* bare (111)-oriented iridium surface, O atom (bonded to H and C, and to Ir of the surface; donating an H bond to O) of intact adsorbed hexafluoroacetylacetone (enol), coverage 0.98 per nm²: PBEsol ΔSCF on r²SCAN+rVV10 geometries (remark: not checked against measurements) core-level O 1s binding-energy shift (relative to O bonded to H and C in gaseous Hhfac, after adding the adsorbate-free surface's work function) -2.52 eV
* amorphous InGaZnO4 quenched at 270 K/ps, O atom (of a hydroxyl; neighbours In at 2.10 Å (which has 6 O), In at 2.13 Å (5 O); H at 0.977 Å; 0.98 Å from the defect) at an O vacancy holding two H (charge +2; as one H on metal and a hydroxyl; the missing O was bonded to 3 Zn; nearest metals Zn at 1.8 Å, Zn at 2.2 Å, Zn at 2.5 Å, Zn at 3.2 Å and In at 3.7 Å): r²SCAN ΔSCF (remark: a learned potential made the glass; without the cell's charged background, about 0.2 eV higher per unit of positive charge) O 1s XPS binding energy shift vs. the mean over O atoms in the defect-free film 1.52 eV
* bare (110)-oriented molybdenum surface, O atom (in MoO2; bonded to Mo, and to 3 Mo of the surface) of the adsorbed product of the step MoO2Cl* → MoO2* + Cl* (earlier: MoO2Cl2 dissociates at its bond to Cl), coverage 0.89 per nm²: PBEsol ΔSCF on r²SCAN+rVV10 geometries (remark: not checked against measurements; the product may have lower forms) O 1s binding energy shift relative to O bonded to Mo in gas-phase MoO2Cl2 (work function of the adsorbate-free surface added) -2.58 eV
* surface of dried amorphous SiO2, with exposed Si atoms under strain and 1.4 free OH per square nanometre, O atom (in C4H10O3P; bonded to H and P) of reacted BuPO3H2 (split into C4H10O3P (on Si) and H (on O)), coverage 0.69 per nm²: PBEsol ΔSCF on r²SCAN+rVV10 geometries (remark: not checked against measurements; one small patch, and a learned potential made the glass; the surface is metastable, as it has a lower form; other products may be lower) core-level O 1s binding-energy shift (relative to O bonded to H and P in gaseous BuPO3H2) 0.29 eV
* monoclinic HfO2(001) on amorphous SiO2, O atom (bonded to 1 Si at 1.60 Å and 1 Hf at 1.96 Å with an angle of 131°; 5.5 Å from the defect's centre; 0.6 Å into the amorphous SiO2 from the interface) at interstitial H (charge -1; 0.8 Å into the amorphous SiO2 from the interface) in a stack: HSE06 ΔSCF (remark: atoms' shifts narrowly missed their lab check; one small model of the interface; includes this model's interface dipole) O 1s core-level shift (CLS) referenced to the mean binding energy within the m-HfO2 in the absence of the defect -0.34 eV
* hafnium zirconium oxide (HfZrO4) (space group Pc), oxygen vacancy, polar orthorhombic phase, Hf and Zr in alternate (001) planes, charge 0, on the O site with 2 Hf at 2.12 to 2.24 Å and 2 Zr at 2.15 to 2.26 Å, atom: O with 2 Hf at 2.10 to 2.17 Å and 2 Zr at 2.17 to 2.33 Å, 2.4 Å from the defect: PBEsol ΔSCF on r²SCAN geometries (remark: such values missed their lab check) O 1s XPS chemical shift vs. the equivalent site in the defect-free crystal 0.11 eV, O 1s BE shift referenced to the mean over O sites in the pristine host 0.34 eV
* amorphous HfO2 on amorphous Al2O3, O atom (bonded to 3 Al at 1.79 to 1.96 Å and 1 Hf at 2.39 Å; 1.9 Å into the amorphous Al2O3 from the interface) in a stack: r²SCAN ΔSCF on HSE06 geometries (remark: atoms' shifts narrowly missed their lab check; one small model of the interface; the band offset between the layers probably has the wrong sign) O 1s chemical shift from the average binding energy in the bulk-like region of the amorphous HfO2 1.28 eV
* amorphous In-Ga-Zn oxide (In:Ga:Zn = 2:3:1), O atom (neighbours Zn at 1.97 Å (which has 4 O), In at 2.10 Å (5 O), In at 2.29 Å (7 O), In at 2.34 Å (6 O); 2.83 Å from the defect) at interstitial H (charge -1; as H on metal; nearest metals Ga at 1.6 Å, In at 2.2 Å, Ga at 3.0 Å, Zn at 3.0 Å and Ga at 3.3 Å): r²SCAN ΔSCF (remark: not checked against measurements; a learned potential made the glass; usually not the lowest form at this charge; includes a lasting rearrangement of the glass; without the cell's charged background, about 0.2 eV higher per unit of positive charge) O 1s XPS binding energy shift vs. the mean over O atoms in the defect-free film -1.21 eV
* non-crystalline Al2O3 layer over a non-crystalline SiO2 underlayer, O atom (bonded to 1 H at 0.98 Å and 2 Al at 1.76 to 1.92 Å; bonded to the added H; 5.6 Å into the amorphous Al2O3 from the interface) at interstitial H (charge +1; 5.1 Å into the amorphous Al2O3 from the interface) in a stack: r²SCAN ΔSCF on HSE06 geometries (remark: atoms' shifts narrowly missed their lab check; one small model of the interface; includes a wider rearrangement of the stack) ΔBE(O 1s) vs. the interior mean of defect-free amorphous Al2O3 1.41 eV
* bare hexagonal La2O3(0001) surface, surface O atom (bonded to 4 La; 1.0 Å below the adsorbate-free surface's top heavy atom) beside the adsorbed product of the step Hf(NMe2)4 → Hf(NMe2)3* + NMe2*, coverage 0.83 per nm²: PBEsol ΔSCF on r²SCAN+rVV10 geometries (remark: its lab check passed, but had no case like this; the substrate's O line converged slowly; the product may have lower forms; a little less sure, as it converged slowly) EB(O 1s) − EB(substrate O 1s) -0.18 eV
* SiO2 on Si(001) under 1.5% biaxial tension, O atom (bonded to 2 Si at 1.60 to 1.62 Å with an angle of 149°; 4.3 Å from the defect's centre; 4.2 Å into the amorphous SiO2 from the interface) at interstitial H (charge -1; 5.3 Å into the amorphous SiO2 from the interface) in a stack: PBEsol ΔSCF on HSE06 geometries (remark: atoms' shifts narrowly missed their lab check; one small model of the interface) ΔBE(O 1s) vs. the interior mean of defect-free amorphous SiO2 -0.76 eV, ΔE_init(O 1s) relative to the mean binding energy inside defect-free a-SiO2 -0.61 eV, final-state relaxation component of the oxygen 1s photoemission shift from the average line inside the amorphous SiO2 before the defect is introduced -0.15 eV
* pristine NiAl(110), O atom (in C5CrO5; bonded to Cr, and to 2 Al and Ni of the surface) of reacted Cr(CO)6 (split into C5CrO5 (on Al and Ni) and CO (on Ni)), coverage 1.08 per nm²: PBEsol ΔSCF on r²SCAN+rVV10 geometries (remark: not checked against measurements; other products may be lower) O 1s binding energy shift relative to O bonded to C in gas-phase Cr(CO)6 (work function of the adsorbate-free surface added) -4.83 eV
* bare (111)-oriented rhodium surface, O atom (bonded to 3 Rh of the surface) of reacted O3 (split into O (on Rh) and O2 (on Rh)), coverage 1.01 per nm²: RPBE ΔSCF on r²SCAN+rVV10 geometries (remark: not checked against measurements; other products may be lower) O 1s binding energy shift relative to O bonded to O in gas-phase O3, after adding the work function of the adsorbate-free surface -6.66 eV
* hydroxylated α-Al2O3(0001) surface with 15.3 bridging OH groups per nm², O atom (in a molecule with no bond to the surface; bonded to H and C; accepting 2 H bonds from O, donating an H bond to O) of intact adsorbed EtOH, coverage 0.73 per nm²: r²SCAN ΔSCF on r²SCAN+rVV10 geometries (remark: not checked against measurements) core-level O 1s binding-energy shift (relative to O bonded to H and C in gaseous EtOH) -2.01 eV, initial-state part of the O 1s shift (relative to O bonded to H and C in gaseous EtOH) -0.52 eV, final-state (screening) part of the O 1s shift (relative to O bonded to H and C in gaseous EtOH) -1.49 eV
* monoclinic HfO2, carbon interstitial, charge +4, atom: O with 1 C at 1.39 Å and 3 Hf at 2.22 to 2.81 Å, 1.4 Å from the defect: r²SCAN ΔSCF (remark: such values missed their lab check) O 1s XPS chemical shift vs. the equivalent site in the defect-free crystal 3.02 eV, O 1s BE shift referenced to the mean over O sites in the pristine host 2.77 eV, initial-state component of the oxygen 1s XPS chemical shift, referenced to the same crystallographic site in the defect-free host 2.55 eV, screening contribution to the O 1s binding-energy shift with respect to the corresponding site in the pristine crystal 0.47 eV
* TiN(001)/a-HfO2/TiN(001) stack with 5.2 extra O atoms per nm², O atom (bonded to 1 Ti at 1.96 Å and 2 Hf at 2.09 to 2.24 Å; 2.3 Å from the defect's centre; 2.1 Å into the amorphous HfO2 from the electrode's outer plane) at an O vacancy (2.1 Å into the amorphous HfO2 from the electrode's outer plane) in a stack: r²SCAN ΔSCF (remark: atoms' shifts narrowly missed their lab check; one small model of the interface; the stack has a lower, rebuilt form) EB(O 1s, with defect) − EB(O 1s, same atom without defect) 0.39 eV